r²SCAN predicts that monoclinic Cr₇Ga₃ in No. 12 (remark: doubtful) has an incompressibility of 90 GPa.

SevenNet-l3i5 (machine-learned potential) gives tetragonal Fe₄IrIn₅ in No. 123 (remark: doubtful: it relaxed to a cell whose proportions differ from the given one's by over 8%) an incompressibility of 131 GPa.

rVV10 gives trigonal TaMoSSe₃ in No. 164 (under 8 GPa) an incompressibility of 98 GPa.

PBEsol gives Li2YScS4 in P2/m an incompressibility of 57 GPa.

PET-OMat-S (machine-learned potential) predicts that monoclinic Zr₂CoSb in No. 11 has an incompressibility of 114 GPa.

r²SCAN+D3(BJ) predicts that monoclinic C₅H₈Cl₈Nb₂O₅ in No. 14 has an incompressibility of 10 GPa.

PBEsol gives WRu8 in I4/mmm an incompressibility of 339 GPa.

MACE-MPA-0 (machine-learned potential) predicts that Ta3CoPd2Ge3 in Amm2 has an incompressibility of 190 GPa.

SevenNet-l3i5 (machine-learned potential) gives Bi5GeS4 in I4/m an incompressibility of 55 GPa.

MACE-MPA-0 (machine-learned potential) predicts that tetragonal IrNi₂Si₆ in No. 139 has an incompressibility of 173 GPa.

PET-OMat-S (machine-learned potential) predicts that hexagonal YRu₃Ni₂ in No. 191 has an incompressibility of 184 GPa.

PET-MAD-S 1.6 (machine-learned potential) gives hexagonal BaBi in No. 187 (remark: doubtful) an incompressibility of 29 GPa.

SevenNet-0 (machine-learned potential) gives hexagonal ReIr₃ in No. 194 an incompressibility of 321 GPa.

r²SCAN predicts that cubic BaB₆ in No. 221 has an incompressibility of 150 GPa.

vdW-DF2 predicts that cubic IrPd₇ in No. 225 has an incompressibility of 128 GPa.

MACE-MPA-0 (machine-learned potential) gives triclinic TaV₃Co₄Ge₄ in No. 2 an incompressibility of 199 GPa.

PET-OMAD-S (machine-learned potential) gives rhombohedral V₃Mo₄ in No. 148 an incompressibility of 223 GPa.

rigid-ion Morse (force field) gives orthorhombic ZnCoO₂ in No. 47 (remark: doubtful) an incompressibility of 173 GPa.

PET-OMAD-S (machine-learned potential) predicts that Ag2AuAl in P4/mmm has an incompressibility of 120 GPa.

PBEsol gives trigonal Ni₅AuIn₉ in No. 157 an incompressibility of 108 GPa.

PBEsol predicts that monoclinic KInAs in No. 12 has an incompressibility of 26 GPa.

PET-MAD-S 1.6 (machine-learned potential) gives Cd2Zn2Se3Te in P3m1 an incompressibility of 49 GPa.

PBEsol predicts that tetragonal ScPt₂Hg in No. 123 has an incompressibility of 172 GPa.

r²SCAN predicts that FeRh2Ga3 in P4/mmm has an incompressibility of 212 GPa.

r²SCAN gives Tl2CdSiS4 in I-42m (on the lattice of Tl2CdGeS4) an incompressibility of 31 GPa.

PET-MAD-S 1.6 (machine-learned potential) predicts that tetragonal Ba₆CaAu in No. 139 has an incompressibility of 10 GPa.

r²SCAN predicts that tetragonal MgPd₅Ag₂ in No. 139 has an incompressibility of 141 GPa.

optPBE-vdW predicts that rhombohedral MgAl₂PbO₆ in No. 146 has an incompressibility of 164 GPa.

PBEsol predicts that Mo2IrCu2Pt3 in Pmm2 has an incompressibility of 272 GPa.

BEEF-vdW predicts that cubic BaSrHgSi in No. 216 has an incompressibility of 30 GPa.

SevenNet-l3i5 (machine-learned potential) gives GaAsO4 in P21/c (on the lattice of ScAsO4) an incompressibility of 120 GPa.

MACE-MPA-0 (machine-learned potential) gives rhombohedral Ir₃Pb₄ in No. 166 an incompressibility of 113 GPa.